Calculated properties

Task: estimate the r2SCAN molecular dynamics result for one impact of a neutral 50 eV Ar atom on initially clean Si(100)-p(2×2) buckled-dimer surface with F at a coverage of 13.5 × 10¹⁴ cm⁻² (polar angle 30° from the surface normal, flight line 1.53 Å from F 1.0 Å over the top and 1.74 Å from F 0.9 Å over the top, slab temperature 0 K, depth = distance below the highest host atom, negative if above) (remark: one trajectory, not a mean).
Answer: depth of the impinging particle after 453.1 fs of simulation time -1.65 Å